Computed values

crystal	symmetry	system	theory	result
D022 NbAl3	I4/mmm	Ru substituting for Nb, 1 in 9	PBEsol	substitution energy E_sub 0.75 eV
F6 Mo1 Zn1	-	iron atom occupying a molybdenum lattice site (Fe(Mo)) in a sheet, 1-in-4 replacement	PBEsol	vacuum work function 6.34 eV